DFT-HSE06 run on zinc-blende GaSb in F-43m, interstitial Cr (remark: this charge state isn't settled) finished: distance from the Cr atom to its nearest neighbour, Ga (charge +1) = 2.73 Å